DFT results

[B3LYP-D4/C-PCM with 12 explicit outer waters] aqueous [CuF3(H2O)3]⁻, octahedral, doublet: mean bond length from Cu to F = 1.953 Å, mean bond length from Cu to water = 2.355 Å, number of hydrogen bonds donated to the outer waters = 5, number of hydrogen bonds accepted from the outer waters = 7